Computed values

hybrid DFT (HSE06) gives S on O's site next to a vacancy of Hf in monoclinic HfO2 (space group P21/c) (remark: S_O–v_Hf(0) can rearrange into a lower defect; S_O–v_Hf can rearrange into a lower defect; the host may rearrange around v_Hf(0)) a binding energy of the complex (neutral pair from neutral constituents, positive = bound) of 7.23 eV.